Simulation summary

Crystal & Space group & Case & Functional & Vacuum work function [eV] \\
\hline
W5Si3N & P63/mcm & (11-22) surface & r2SCAN meta-GGA & 4.54 \\
(110)-oriented Ag2HfIn surface & Fm-3m, no. 225 & - & r2SCAN meta-GGA & 4.56 \\
(110)-oriented Y3CBi surface & Cmmm, no. 65 & - & r2SCAN meta-GGA & 3.07 \\
PtPb2 & I4/mcm & (310) surface & r2SCAN meta-GGA & 3.96 \\
(101)-oriented ScNiSn surface & Pnma, no. 62 & nonmagnetic calculation & r2SCAN meta-GGA & 3.71 \\
dihafnium silicide (Hf2Si) & I4/mcm, no. 140 & (101) slab & r2SCAN+rVV10 & 3.49 \\
(101)-oriented NbAu3 surface & I4/mmm, no. 139 & - & r2SCAN+rVV10 & 4.97 \\
Ca2PtN2 & I4/mmm & (110) surface & r2SCAN meta-GGA & 3.28 \\
(013)-oriented Tm2Hg surface & Pnma, no. 62 & - & r2SCAN+rVV10 & 3.60 \\
(102)-oriented Sc2SbS surface & Pnma, no. 62 & - & r2SCAN meta-GGA & 3.48 \\
(010)-oriented Ca2LaZn surface & Cmcm, no. 63 & - & r2SCAN+rVV10 & 3.02 \\
AlB2-type MgB2 & P6/mmm & (10-12) surface & DFT (PBEsol) & 3.56 \\
(111)-oriented ScNi surface & Pm-3m, no. 221 & nonmagnetic calculation & r2SCAN meta-GGA & 3.31 \\
(100)-oriented Sr4CdTl3 surface & I4/mmm, no. 139 & - & r2SCAN+rVV10 & 2.98 \\
(121)-oriented La3B2N4 surface & Immm, no. 71 & - & r2SCAN meta-GGA & 1.69 \\
ScHf2Sn & Cmcm & (110) surface & r2SCAN meta-GGA & 4.10 \\
ThSn2 & Cmcm & (010) surface & r2SCAN+rVV10 & 4.05 \\
(10-10)-oriented Fe3GaGe2 surface & P6/mmm, no. 191 & - & r2SCAN meta-GGA & 4.53 \\
ZrNi4P2 & P42/mnm & (211) surface, no spin & r2SCAN meta-GGA & 4.52 \\
(20-3)-oriented NiRhB surface & C2/m, no. 12 & nonmagnetic calculation & r2SCAN meta-GGA & 5.03 \\
(210)-oriented Zr3Si surface & P42/n, no. 86 & - & r2SCAN meta-GGA & 3.61 \\
A15 Nb3Ga & Pm-3n & (111) surface & r2SCAN meta-GGA & 3.86 \\
Sc2OsPt & Fm-3m & (110) surface & r2SCAN+rVV10 & 4.24 \\
VFe6Ge & R-3m & (10-14) surface & r2SCAN meta-GGA & 4.13 \\